DFT results

beta-Ge3N4 (space group P63/m)
functional: PBEsol
crystal density: 5.25 g/cm^3
decomposition energy ΔE_d (compound minus competing phases): -150 meV atom⁻¹
experiment: Ge3N4 (rhombohedral, R-3): density 5.25 g/cm³ (pycnometry)